[DFT (r2SCAN)] L21 Cu₂TiAl: line resistivity at 8 nm linewidth and 300 K (square cross-section, r2SCAN) = 25.0 uOhm cm
[anisotropic Eliashberg theory in PBEsol] tetragonal Sr₂RhGe in P4/nmm, #129: superconducting transition temperature from anisotropic Eliashberg theory = 0.0 K
[DFT (PBEsol)] BaIr2Si2 in I4/mmm: formation energy per atom = -0.82 eV per atom
[DFT (PBEsol)] tetragonal BaCoRuAs₂ in I-4m2, #119: ρ(300 K) = 39.0 uOhm cm